First-principles data

BeCd2Te3 in Cmc21, on the lattice of BeHg2Te3 by HSE -> calculated band gap 2.24 eV
RbZnGaBr6 in P312 by HSE -> calculated band gap 3.71 eV
ZrPbO4 in I-4m2 by SCAN0 -> calculated band gap 3.60 eV
Ba2Br5 in Ibam, -2.25% biaxial strain in the (001) plane by HSE -> calculated band gap 0.00 eV
OsOI2 in Immm by LDA -> calculated band gap 0.00 eV
HfZrNbTe6 in P3m1, -1.6% biaxial strain in the (0001) plane by HSE03 -> calculated band gap 0.00 eV
Ru2AuAl3 in P4/mmm by GGA-PBEsol -> calculated band gap 0.00 eV
In2Ga3As4Sb in I-4m2 by HSE -> calculated band gap 0.41 eV
HfMnCoGe in F-43m by GAM (remark: doubtful: the gap is so narrow that the bands may be crossed or inverted) -> calculated band gap 0.09 eV
Sr2SiGeO6 in P2_1, fixed Ba2SiGeO6 cell by PBE0 -> calculated band gap 6.10 eV
ordered AlP0.5Sb0.5 in P-4m2, -2% (110) biaxial strain by PBEsol+D3 -> calculated band gap 0.46 eV
Ir2SbAsSe2 in P2_1, uniaxial strain ε = -0.75% along [001] by GGA-PBEsol -> calculated band gap 0.95 eV